DFT results

We ran r2SCAN+U on the (001) surface plane of NaCr3O8 (#12) (terminated by half a layer of Na, with O beneath) and found that its tensile surface stress averaged over directions is -0.1 N/m.

When the (011) surface plane of Gd3Zn11 (#71) (terminated by half a layer of Zn, with Zn and Zn beneath) is calculated with r2SCAN, the tensile surface stress averaged over directions is 0.7 N/m.

When the (001) surface plane of ordered Sr0.8Ca0.2Te (#139) (SrTe-terminated, with SrTe and CaTe beneath) is calculated with r2SCAN+rVV10, the tensile surface stress averaged over directions is 0.6 N/m.

When the (0001) surface of BaCuBi (P63/mmc) (ending in half a plane of Ba over CuBi) is calculated with r2SCAN+rVV10, the tensile surface stress averaged over directions is 0.2 N/m.

We ran r2SCAN on the (021) surface plane of NiSbF (#59) (NiSb-terminated, with 2 F beneath) and found that its tensile surface stress averaged over directions is -2.0 N/m.

When the (01-11) surface plane of α-tantalum hemicarbide (Ta-terminated, with C beneath) is calculated with r2SCAN, the tensile surface stress averaged over directions is 3.3 N/m.

When the (101) surface plane of Mn3Al5 (#139) (terminated by half a layer of Mn, with Al beneath) is calculated with r2SCAN, the tensile surface stress averaged over directions is 0.9 N/m.

We ran r2SCAN on the (10-10) surface of FeCo3Ga2 (P-3m1) (ending in FeCo2Ga over Co2Ga2) and found that its tensile surface stress averaged over directions is 1.5 N/m.